KCdCO3Cl (P-6m2) by DFT (PBEsol) → conduction-band effective mass 0.34 m0
HgSe (Pnma) by rev-vdW-DF2 → conduction-band effective mass 0.25 m0; vs experiment: HgSe (zinc blende, F-43m): electron mass 0.03 m_e
ZnTiF6 (Fm-3m) by WC (remark: doubtful) → conduction-band effective mass 6.70 m0
ordered PbSe0.4S0.4Te0.2 (Immm, No. 71) by GAM (remark: doubtful) → conduction-band effective mass 0.18 m0
C6H6N4O2 (P-1, No. 2), under biaxial strain of +3% in the (001) plane by rVV10 (remark: doubtful) → conduction-band effective mass 3.92 m0
ordered Sn0.5Ge0.5S0.5Te0.5 (Pm, No. 6), [010] axis strained uniaxially by -1.5% by TM → conduction-band effective mass 0.31 m0
TiCu2BaS4 (I222, No. 23) by DFT-LDA → conduction-band effective mass 0.86 m0
SbCl5 (antimony(V) chloride) (P21/c, No. 14), under 4 GPa pressure by HSE06+D3(BJ) → conduction-band effective mass 2.04 m0
Y2S2Te (I4/mmm) by DFT (PBEsol) → conduction-band effective mass 0.23 m0
CaSeF6 (C2/m, No. 12) by MS1 → conduction-band effective mass 1.43 m0
ordered Si0.5Ge0.5SbSe3 (R-3, No. 148), R-3 ordering, 100% unlike pairs by r²SCAN+rVV10 → conduction-band effective mass 0.16 m0
ordered Ga0.8Al0.2P (R3m, No. 160), under biaxial strain of +2.4% in the (0001) plane by DFT-LDA → conduction-band effective mass 0.18 m0
HgPb2S2Cl2 (C2/m, No. 12), under biaxial strain of +2% in the (001) plane by DFT (PBEsol) (remark: doubtful: it relaxed to a cell whose proportions differ from the given one's by over 8%) → conduction-band effective mass 0.48 m0
ferroelectric orthorhombic zirconium oxide, strained +3% in shear between [010] and [100] by r2SCAN meta-GGA (remark: doubtful) → conduction-band effective mass 1.87 m0
C16H11ClO (P1, No. 1), [010] axis strained uniaxially by +2.25% by HSE06+D3(BJ) (remark: doubtful) → conduction-band effective mass 5.73 m0
ordered Sn0.75Si0.25O2 (I-42m, No. 121), fixed Zr3SiO8 cell by AM05 → conduction-band effective mass 0.17 m0